Simulation summary

We ran r2SCAN+rVV10 with HSE06 band edges on tetragonal YPO₄(110) covered by cubic PrB₆(111) (remark: this method failed a lab check: a barrier's change between two metals on one substrate; 4f levels left out) and found that its electron injection barrier is 2.61 eV and its hole injection barrier is 5.26 eV.

We ran r2SCAN+rVV10 with HSE06 band edges on Fm-3m Al(111) on Cm ScAl3N4(010) [wurtzite (11-20)] (remark: this method failed a lab check: a barrier's change between two metals on one substrate) and found that its electron injection barrier is 1.85 eV and its hole injection barrier is 3.19 eV.